r2SCAN meta-GGA run on PtSbTe (P2₁3) finished: density of states within about 0.4 eV of the Fermi level = 0.440 states/eV per atom